Formula & Space group & Theory & Result \\
\hline
Ti2MgCaO6 & Pmn21 & PBEsol & theoretical lowest direct band-gap energy E_dir 2.538 eV \\
LuYSb & P4/nmm & r2SCAN & theoretical density 7.844 g/cm3; average nearest-neighbor distance 3.126 Å; unit-cell edge length a 4.419 Å; lattice parameter c 8.363 Å; avg. NN distance at the Lu site (8 neighbors) 3.161 Å \\